Task: estimate the PBEsol on r2SCAN+rVV10 geometries result for the short-circuited Ti(0001)/Pca2_1-HfO₂(001)/Ti(0001) heterostructure (8 cation monolayers, misfit taken up by straining the hcp Ti, atomically abrupt interfaces, no domain walls, polarization referred to the cubic fluorite structure) (remark: not checked against measurements).
Answer: internal electric field along the film normal (positive along the polarization) -1.2 MV/cm

Task: estimate the LDA on r2SCAN+rVV10 geometries result for a shorted capacitor of polar (Pca21) ZrO2 (001) between W(110) electrodes (8 cation planes thick, bcc W strained to fit the film, abrupt single-domain model, polarization counted from cubic fluorite, with 1/2 O removed for each outermost cation at its top interface, polarized away from the top interface) (remark: not checked against measurements).
Answer: internal electric field along the film normal (positive along the polarization) 2.6 MV/cm

Task: estimate the PBEsol on r2SCAN+rVV10 geometries result for a wurtzite-structured Zn₀.₆₇Mg₀.₃₃O(0001) thin film with rhenium (0001) top and bottom electrodes shorted together (single-domain film 8 cation planes thick, less abundant cation ordered in zigzag chains, hexagonal close-packed rhenium strained to match the film) (remark: not checked against measurements; an interface reacted; a band edge is near the Fermi level in r2SCAN+rVV10, so carriers may spill into the film).
Answer: internal electric field along the film normal (positive along the polarization) 4.4 MV/cm

Q: What does LDA on r2SCAN+rVV10 geometries give for a ferroelectric Pca2_1 Hf₀.₅Zr₀.₅O₂(001) film sandwiched between Ti-terminated TiN(111) electrodes under short-circuit conditions (8-cation-plane film, ordered alloy, TiN (rock salt) strained in-plane to the film, abrupt interfaces, single domain, P referenced to cubic fluorite, Pt replacing the metal in the electrode's interfacial plane at the top interface, P pointing away from the top interface) (remark: not checked against measurements; an electrode reconstructed; the film became distorted at an interface)?
A: The internal electric field along the film normal (positive along the polarization) is -10.6 MV/cm.

Q: What does LDA on r2SCAN+rVV10 geometries give for a ferroelectric Pca2_1 ZrO₂(001) film sandwiched between Ti-terminated TiN(111) electrodes under short-circuit conditions (8 cation planes thick, rock-salt TiN strained to fit the film, abrupt single-domain model, polarization counted from cubic fluorite, with 1/2 O removed and 1/2 F added for each outermost cation at its top interface, polarized toward the top interface) (remark: not checked against measurements)?
A: The internal electric field along the film normal (positive along the polarization) is -0.8 MV/cm.

Task: estimate the RPBE on r2SCAN+rVV10 geometries result for a shorted thin-film capacitor of wurtzite-structured AlN(0001) with Ti-terminated TiN(111) as top and bottom electrodes (8 cation planes thick, rock-salt TiN strained to fit the film, abrupt single-domain model, with 2/3 N added for each outermost cation at its top interface, polarized toward the top interface) (remark: not checked against measurements).
Answer: internal electric field along the film normal (positive along the polarization) 4.5 MV/cm

Q: What does RPBE on r2SCAN+rVV10 geometries give for a shorted capacitor of wurtzite Ga0.67Sc0.33N (0001) between Ag(111) electrodes (8 cation planes thick, ordered alloy with zigzag chains of the rarer cation, fcc Ag strained to fit the film, abrupt single-domain model) (remark: not checked against measurements)?
A: The internal electric field along the film normal (positive along the polarization) is -4.1 MV/cm.

Task: estimate the RPBE on r2SCAN+rVV10 geometries result for (0001)-oriented wurtzite-type Zn₀.₆₇Mg₀.₃₃O between B-terminated TiB₂(0001) electrodes at zero bias (8-cation-plane alloy film, zigzag-chain minority-cation order, AlB₂-type TiB₂ strained to match, abrupt contacts, single-domain state) (remark: not checked against measurements; the electrode is strained by up to 7.3%; an electrode reconstructed; carriers spilled into the film in r2SCAN+rVV10, so barriers and fields reflect a pinned band edge, not the interface).
Answer: internal electric field along the film normal (positive along the polarization) 12.2 MV/cm

Q: What does RPBE on r2SCAN+rVV10 geometries give for a short-circuited RuAl(110)/Hf₀.₅Zr₀.₅O₂(001)/RuAl(110) capacitor with a ferroelectric Pca2_1 film (8 cation planes thick, ordered, RuAl in the CsCl structure strained to the film, abrupt single-domain, cubic fluorite reference for P, 1/2 O excess per outermost cation at the top interface, P oriented toward the top interface) (remark: not checked against measurements)?
A: The internal electric field along the film normal (positive along the polarization) is 0.4 MV/cm.

Task: estimate the r2SCAN+rVV10 result for the Pt(111)/wz-AlN(0001)/Pt(111) heterostructure under short-circuit conditions (8 cation planes thick, fcc Pt strained to fit the film, abrupt single-domain model, with 1 N added for each outermost cation at its top interface, polarized toward the top interface) (remark: not checked against measurements; an electrode reconstructed).
Answer: internal electric field along the film normal (positive along the polarization) -6.5 MV/cm

Q: What does LDA on r2SCAN+rVV10 geometries give for a shorted capacitor of wurtzite Al0.67Sc0.33N (0001) between Mo(110) electrodes (8 cation planes thick, ordered alloy with zigzag chains of the rarer cation, bcc Mo strained to fit the film, abrupt single-domain model, with Nb in place of the metal of the electrode's first plane at its top interface, polarized away from the top interface) (remark: not checked against measurements)?
A: The internal electric field along the film normal (positive along the polarization) is 3.9 MV/cm.

Q: What does TASK on r2SCAN+rVV10 geometries give for a shorted capacitor of wurtzite Al0.67Sc0.33N (0001) between Ti-ended TiN(111) electrodes (8 cation planes thick, ordered alloy with zigzag chains of the rarer cation, rock-salt TiN strained to fit the film, abrupt single-domain model, with Hf in place of all the outermost cations at its top interface, polarized away from the top interface) (remark: not checked against measurements; the electrode is strained by up to 5.6%)?
A: The internal electric field along the film normal (positive along the polarization) is 6.0 MV/cm.

Task: estimate the LDA on r2SCAN+rVV10 geometries result for a short-circuited capacitor of monoclinic P21/c Hf₀.₅Zr₀.₅O₂ (001) between Ta-terminated TaN(111) electrodes (8 cation planes thick, ordered alloy, clamped to the polar phase's lattice, twofold axis a along the polar phase's long axis, rock-salt TaN strained to fit the film, abrupt single-domain model) (remark: not checked against measurements; a band edge may be pinned at the Fermi level).
Answer: abs(Ez) in the film 0.0 MV/cm

Q: What does RPBE on r2SCAN+rVV10 geometries give for the Pt(111)/wz-Al₀.₆₇Sc₀.₃₃N(0001)/Pt(111) heterostructure under short-circuit conditions (8 cation planes thick, ordered alloy (minority cations in zigzag chains), epitaxially strained fcc Pt, ideally abrupt interfaces, single polar domain, Hf replacing 100% of the film's outermost cations at the top interface, P down, away from the top interface) (remark: not checked against measurements)?
A: The internal electric field along the film normal (positive along the polarization) is -3.0 MV/cm.

Q: What does RPBE on r2SCAN+rVV10 geometries give for a shorted capacitor of polar (Pca21) HfO2 (111) between Ru(0001) electrodes (6 cation planes thick, hcp Ru strained to fit the film, abrupt single-domain model, polarization counted from cubic fluorite, with 1/2 O removed and 1/2 F added for each outermost cation at its top interface, polarized toward the top interface) (remark: not checked against measurements)?
A: The internal electric field along the film normal (positive along the polarization) is 0.8 MV/cm.

Q: What does PBEsol on r2SCAN+rVV10 geometries give for a ferroelectric Pca2_1 HfO₂(001) film sandwiched between Ta-terminated TaN(111) electrodes under short-circuit conditions (8-cation-layer film, NaCl-type TaN coherently strained to it, single domain, atomically abrupt interfaces, cubic fluorite as the polarization reference) (remark: not checked against measurements; an electrode reconstructed)?
A: The internal electric field along the film normal (positive along the polarization) is 4.5 MV/cm.

Task: estimate the PBEsol on r2SCAN+rVV10 geometries result for the short-circuited Ir(111)/Pca2_1-Hf₀.₅Zr₀.₅O₂(001)/Ir(111) heterostructure (tFE = 8 cation layers, ordered alloy, Ir (FCC) strained to match the FE, single domain, abrupt metal/FE interfaces, P = 0 for cubic fluorite) (remark: not checked against measurements; the electrode is strained by up to 6.7%).
Answer: internal electric field along the film normal (positive along the polarization) 2.5 MV/cm

Task: estimate the RPBE on r2SCAN+rVV10 geometries result for a shorted capacitor of tetragonal (P4mm) PbZr0.5Ti0.5O3 (001) between Ru(0001) electrodes (11 cation planes thick, ending in PbO, ordered alloy, hcp Ru strained to fit the film, single domain) (remark: not checked against measurements; an interface reacted).
Answer: internal electric field along the film normal (positive along the polarization) 2.7 MV/cm

Q: What does PBEsol on r2SCAN+rVV10 geometries give for a shorted capacitor of tetragonal (P4mm) KNbO3 (001) between Rh(001) electrodes (16 cation planes thick, ending in NbO2 below and KO above, fcc Rh strained to fit the film, abrupt single-domain model, polarized toward the top interface) (remark: not checked against measurements; sensitive to the k-mesh; a band edge is near the Fermi level in r2SCAN+rVV10, so carriers may spill into the film)?
A: The internal electric field along the film normal (positive along the polarization) is -0.5 MV/cm.

Task: estimate the TASK on r2SCAN+rVV10 geometries result for a shorted capacitor of polar (Pca21) Hf0.5Zr0.5O2 (111) between Rh(111) electrodes (6 cation planes thick, ordered alloy, fcc Rh strained to fit the film, abrupt single-domain model, polarization counted from cubic fluorite, with 1/2 O added and 1/2 H added for each outermost cation at its top interface, polarized away from the top interface) (remark: not checked against measurements).
Answer: internal electric field along the film normal (positive along the polarization) -0.5 MV/cm

Task: estimate the RPBE on r2SCAN+rVV10 geometries result for a shorted capacitor of polar (Pca21) HfO2 (001) between Ti-ended TiN(111) electrodes (8 cation planes thick, rock-salt TiN strained to fit the film, abrupt single-domain model, polarization counted from cubic fluorite, with 1/2 O added for each outermost cation at its top interface, polarized away from the top interface) (remark: not checked against measurements).
Answer: internal electric field along the film normal (positive along the polarization) 1.9 MV/cm